DFT results

r2SCAN run on monoclinic hafnia (P21/c, No. 14), tin replacing hafnium next to the hydrogen interstitial, total spin moment of 0 μB in the -1 charge state and 1 μB in the -2 charge state, with a metastable structure in the -1 charge state (remark: one charge is never the lowest (negative U); the pair isn't bound at some charges; such energies were too low in their lab check) finished: optical ionization energy (vertical) for electron detrapping from charge -2 = 1.69 eV